Calculated properties

1. (2×1) Si(100) with Cl on every dimer atom, one each, etch step Cl(g) → Cl (on the site's own Si), with the surface's Ge-Si (the named bond) parted (the first reaction of Cl• near the Si-Ge back bond of (*Ge)(*Si)SiCl2; once the site has reacted with 1 Cl2; Ge in place of one of the site's Si neighbours), A = 1.18 nm² per surface cell: HSE06-D3(BJ)//r2SCAN+rVV10 (remark: not checked against measurements; includes the strain of a crowded layer; without the halogen atom's spin-orbit coupling) ΔE_ads before reaction (negative if bound) -0.33 eV
2. H loss from cyclo[CCCHCH(O)CHCH]* to the surface, giving cyclo[CCCCHCH(O)CH]* + H*, on Mo(110): harmonic transition-state theory on rev-vdW-DF2 (remark: this method missed its lab check on barriers) log10 of the forward rate constant in s⁻¹ at 200 °C 1.0, log10 of the forward rate constant in s⁻¹ at 300 °C 3.2, log10 of the forward rate constant in s⁻¹ at 400 °C 4.7, log10 of the backward rate constant in site⁻¹ s⁻¹ at 300 °C and unit coverages 4.1
3. third transition state in the aqueous cleavage of the Si-N bond of Si(NH2)(OH)2-N(SiH3)2 (a cluster model of silicon nitride) by HF with H3O⁺, 3 further explicit waters, etchant at 1 mol/L, its parts already together, associative path; at this point: Si-N breaks: ωB97M-V/SMD//B3LYP-D4 WBI of the Si–N bond to the leaving group 0.21, charge of the central Si in Knizia's intrinsic atomic orbital scheme 1.93 e, IAO partial charge of the leaving nitrogen atom -1.13 e
4. NiSi (Pnma), MnP-type structure, axes b < a < c, in tension along [010], other stresses relaxed: r²SCAN (remark: not well converged with the k-mesh, so an early peak may not be real) σ_true (tension, ε = 18.8%) 14.2 GPa, σ_true (tension, ε = 20%) 14.0 GPa